When H_{Ge} in zinc-blende Ge0.5Si0.5 (space group #216) is calculated with r2SCAN with HSE06 band edges, the zero phonon line (electron capture at charge 0) is 0.57 eV, the relaxation energy (electron capture at charge 0) is 0.34 eV, the mean phonon energy (electron capture at charge 0) is 27 meV, the lower bound on the Huang Rhys factor (electron capture at charge 0) is 12.3 and the classical barrier to nonradiative capture (electron capture at charge 0) is 0.04 eV.

We ran HSE06 on Ta_{Hf}-La_{Hf} in monoclinic HfO2 (remark: the host may rearrange around La_Hf–Ta_Hf(+2)) and found that its transition level above valence band (+2/+1) is 0.22 eV and its transition level below conduction band (+2/+1) is 5.46 eV.

We ran r2SCAN with HSE06 band edges on Li_{Cd} in GaCdON (space group #29) and found that its unpaired electrons (charge 0) is 1 and its unpaired electrons (charge -1) is 0.00.

When Ti on Zr's site in ZrO2 (space group Pca21) is calculated with HSE06, the transition level above valence band (+2/0) is 1.02 eV, the transition level below conduction band (+2/0) is 4.48 eV, the transition level above valence band (0/-1) is 3.66 eV, the transition level below conduction band (0/-1) is 1.84 eV, the transition level above valence band (-1/-2) is 4.92 eV and the transition level below conduction band (-1/-2) is 0.58 eV.

When a (0001)-oriented 2H epsilon-GaSe surface (terminated by Se over Ga, from the bulk band edges) is calculated with r2SCAN+rVV10, the electron affinity is 3.9 eV. In experiments on GaSe (phase not stated), the electron affinity is 3.35 eV.

When the (001) surface of In2O(PO4) (space group P-1) (ending in O over In and In, from the bulk band edges) is calculated with r2SCAN, the electron affinity is 3.1 eV.

When Zn_{Ga} in Ga2MgGeN4 (space group #121) (in the growth limit that most favours this defect) is calculated with r2SCAN with HSE06 band edges (remark: further charges may be stable), the formation energy with Fermi level in mid gap is 1.56 eV.

When V on Sn's site in MgSnO3 (space group R3c) is calculated with r2SCAN with HSE06 band edges, the emission width at 300 K (hole capture at charge 0) is 0.66 eV.

We ran r2SCAN with HSE06 band edges on interstitial Li in rutile ZnF2 (space group P42/mnm) (in the growth that favours it most) and found that its formation energy with Fermi level at valence band top (charge +1) is -3.82 eV and its formation energy with Fermi level at valence band top (charge 0) is 2.22 eV.

We ran r2SCAN with HSE06 band edges on H_{i} in orthorhombic perovskite CaKF3 (in the growth limit that most favours this defect) and found that its formation energy with Fermi level at valence band top (charge +1) is -3.53 eV, its formation energy with Fermi level at valence band top (charge 0) is 3.35 eV and its formation energy with Fermi level at valence band top (charge -1) is 8.80 eV.

We ran r2SCAN on a (110)-oriented BeCdS2 surface (space group #122) (terminated by S over CdBe) and found that its surface energy is 0.5 J/m².

We ran HSE06 on the (121) surface of GdAlO3 (space group Imma) (ending in 2 O over O, from the bulk band edges) and found that its electron affinity is 2.0 eV.

When a (20-1)-oriented PtNi surface (space group #12) (terminated by Ni over Pt) is calculated with r2SCAN, the tensile surface stress averaged over directions is 0.1 N/m.

We ran r2SCAN with HSE06 band edges on As_{Li} in LiAsF6 (space group #148) (remark: further charges may be stable) and found that its unpaired electrons (charge +2) is 0.00, its unpaired electrons (charge 0) is 0.00, its unpaired electrons (charge -1) is 1 and its unpaired electrons (charge -2) is 0.00.

When Ge_{N} in Sr5Ge2N6 (space group #15) (8f (0.22, 0.07, 0.44)) is calculated with r2SCAN with HSE06 band edges (remark: further charges may be stable), the zero phonon line (hole capture at charge -1) is 1.65 eV, the relaxation energy (hole capture at charge -1) is 0.52 eV, the mean phonon energy (hole capture at charge -1) is 48 meV, the lower bound on the Huang Rhys factor (hole capture at charge -1) is 10.9, the classical barrier to nonradiative capture (hole capture at charge -1) is 0.62 eV and the emission peak if radiative (hole capture at charge -1) is 1.14 eV.

When Ga on Si's site next to Ge on Si's site in 4H-SiC (space group P63mc) is calculated with r2SCAN (remark: Ga_Si–Ge_Si(+1) may not be converged; at or just beyond a band edge in HSE06), the transition level above valence band (+1/0) is -0.16 eV.